{"formula": "trigonal Rh2AlSi2", "sg": "P-3m1, #164", "xc": "DFT-r2SCAN", "E_f [eV per atom]": -0.73}
{"formula": "cubic Co2ZrAl", "sg": "Fm-3m, #225", "xc": "DFT-r2SCAN", "E_f [eV per atom]": -0.52}
{"formula": "SnO(SO4)", "sg": "Pnna", "xc": "DFT-HSE06", "E_f [eV per atom]": -1.41}
{"formula": "monoclinic LiCd2AlS4", "sg": "P2_1, #4", "xc": "r²SCAN+rVV10", "E_f [eV per atom]": -1.08}
{"formula": "tetragonal Mo2ReSi", "sg": "P4_2/mmc, #131", "xc": "vdW-DF-cx", "E_f [eV per atom]": -0.20}
{"formula": "orthorhombic Cu2GaAlTe4", "sg": "Pmn2_1, #31", "xc": "r²SCAN+rVV10", "E_f [eV per atom]": -0.35}
{"formula": "trigonal Hf3Zr3Mo4N6S8Br4F2", "sg": "P3, #143", "xc": "DFT-r2SCAN", "E_f [eV per atom]": -1.70}
{"formula": "InAlN2", "sg": "Cm", "xc": "r²SCAN+rVV10", "E_f [eV per atom]": -0.89}
{"formula": "hexagonal Sc3Nb2Bi3", "sg": "P6_3/mcm, #193", "xc": "r²SCAN+rVV10", "E_f [eV per atom]": -0.42}
{"formula": "tetragonal Be2SnGeP4", "sg": "I-4, #82", "xc": "r²SCAN+rVV10", "E_f [eV per atom]": -0.31}
{"formula": "orthorhombic Ti3VC4", "sg": "Cmmm, #65", "xc": "DFT-r2SCAN", "E_f [eV per atom]": -0.87}
{"formula": "monoclinic Li4Ca3Ge2N6", "sg": "C2/m, #12", "xc": "DFT-r2SCAN", "E_f [eV per atom]": -0.83}